DFT results

Crystal  Symmetry  Case  Functional  Remark  Result
(10-10) Mo<sub>7</sub>Ta surface  R-3m  6.4 Å film  HSE06  -  work function 3.99 eV
(010) MoBa<sub>3</sub>O<sub>6</sub> surface  C2/m  12.1 Å film  PBEsol  doubtful: the cells may differ in a second way, such as a distortion that only some of them made, so their differences needn't come from the stated change  ionization potential 4.67 eV
Ni2Mo3O8  P63mc  -  PBEsol+DMFT  doubtful: a label or description may not fit the structure that was computed  largest lasting moment of a d shell in the paramagnet 1.872 μB; largest instantaneous moment of a d shell 1.921 μB
(11-20) SnMnTl<sub>2</sub>Cl<sub>6</sub> surface  R-3  14.8 Å film  r²SCAN  not the ground state; doubtful: the result may have an error that comes from the set-up or the analysis  largest spin moment on one atom 4.502 μB